DFT results

The (101) facet of tetragonal CaPd₄In₂ in I4/mcm (11.6 Å thin film) was studied in GGA-PBEsol, where its near-Fermi-level density of states (DOS, window half-width ≈ 0.2 eV) equals 0.463 states/eV per atom.

Within GGA-PBEsol, the (11-20) facet of trigonal InSnBi in P3m1 (5.1 Å thin film) is found to have a near-Fermi-level density of states (DOS, window half-width ≈ 0.2 eV) of 0.458 states/eV per atom.

Within GGA-PBEsol, the (11-20) surface of InGeTe2 in R-3m (8.5 Å film) is found to have a near-Fermi-level density of states (DOS, window half-width ≈ 0.2 eV) of 0.236 states/eV per atom.

The (100) facet of CrB-type ScGa (4.0 Å thin film) was studied in HISS, where its near-Fermi-level density of states (DOS, window half-width ≈ 0.2 eV) equals 1.193 states/eV per atom.